Crystal & Symmetry & System & Functional & net spin magnetic moment per cell [μB] & Maximum spin magnetic moment on a single atom [μB] \\
\hline
Sr3Lu4O9 & R3 & Zr substituting for Lu (site 3 of 4), 1 in 8 & r2SCAN+rVV10 & 1 & 0.062 \\
monoclinic AlNbO4 & C2/m, no. 12 & Sn substitutional on Nb, 25% Sn & r²SCAN & 1 & 0.679 \\